crystal	system	theory	result
transition state in the aqueous cleavage of the Si-O bond of C6H18O3Si3 (SMILES C[Si]1(C)O[Si](C)(C)[O:2][Si:1](C)(C)O1, between its mapped atoms) by water	3 further explicit waters, in pure water, direct path with no adduct; at this point: Si-O forms, Si-O breaks and 4 H transfers	B3LYP-D4/C-PCM	Si–O distance to the leaving group 1.956 Å; imaginary frequency magnitude 518 cm⁻¹; Si-O distance (forming bond) 1.838 Å; bond angle between the attacking and departing groups 170 deg
gaseous Si(OEt)4	-	PBE0-D3(BJ)	r(Si-O) between the central atom and the ligand 1.626 Å; IAO partial charge of the central Si atom 1.79 e; Bader charge of the central Si atom 3.27 e
the first transition state in the aqueous cleavage of the Si-O bond of Si(CH3)3-OSiH3 (a cluster model of a low-k organosilicate) by OH⁻ with N(CH3)4⁺	3 further explicit waters, etchant at 1 mol/L, its parts already together, associative path; at this point: Si-O forms	B3LYP-D4/C-PCM	Si–O distance to the leaving group 1.752 Å; imaginary frequency magnitude 122 cm⁻¹; Si-O distance (forming bond) 2.374 Å; bond angle between the attacking and departing groups 176 deg
second intermediate in the aqueous cleavage of the Si-O bond of SiF-O at a corner of the cube Si8O12, whose other corners bear H (a cluster model of SiO2) by water	3 further explicit waters, in pure water, associative path; at this point: adduct	B3LYP-D4/C-PCM	Si–O distance to the leaving group 1.658 Å
third transition state in the aqueous cleavage of the Si-O bond of Si(OSi(OH)3)(OH)2-OSi(OH)3 (a cluster model of SiO2) by HF2⁻	3 further explicit waters, etchant at 1 mol/L, associative path; at this point: Si-O breaks	B3LYP-D4/C-PCM	Si–O distance to the leaving group 2.280 Å; imaginary frequency magnitude 140 cm⁻¹
the second intermediate in the aqueous cleavage of the Si-O bond of Si(OH)2F-OSiH3 (a cluster model of SiO2) by HF with acetic acid	3 further explicit waters, etchant at 1 mol/L, its parts already together, associative path; at this point: adduct	B3LYP-D4/C-PCM	Si–O distance to the leaving group 1.907 Å
the intermediate in the aqueous cleavage of the Si-O bond of Si(CH(CH3)2)(OH)2-OSiH3 (a cluster model of a low-k film or a silane's monolayer) by F⁻	3 further explicit waters, etchant at 1 mol/L, associative path; at this point: adduct	B3LYP-D4/C-PCM	Si–O distance to the leaving group 1.754 Å; internuclear separation R(Si–F) of the new bond 1.820 Å; new bond–leaving group bond angle 172 deg
gas-phase reaction Si(CH3)3(OCH3) + C6H5OH → Si(CH3)3(OC6H5) + CH3OH	second reactant: a molecular model of a phenolic hydroxyl; surface modeled: an oxidised carbon mask, or a resist	ωB97X-D3(BJ)	distance between the Si and O atoms of the reacting bond in the first reactant 1.66 Å; Si–O Mayer bond order in the first reactant (reacting bond) 1.12; Si partial charge in the first reactant (Hirshfeld scheme) 0.43 e; second reactant's reacting H–O bond length 0.96 Å; Mayer bond order of the second reactant's reacting hydrogen–oxygen bond 0.96